## La2RhSi3 (P6/mmm)
r²SCAN results
calculated E_gap: 0.00 eV